{"formula": "Pca2_1 ZrO2 (001) slab in vacuum (6 cation layers)", "case": "polarization along c, 1×2 surface cell, positive and negative polar surfaces bearing 2 OH⁻ and 2 H⁺ respectively, Dy-doped (2 on Zr sites, with 1 O vacancy, per 53 Å² cell), dopants in the surface cation layer on the negative side", "xc": "PBEsol on r²SCAN+rVV10 geometries", "remark": "the same calculation in r2SCAN+rVV10 missed its lab check; the doped film is only metastable with the dopants in the middle; includes a rearrangement of a face with the dopants in the middle", "segregation energy from the film's middle (negative if favorable) [eV per Dy]": -0.218}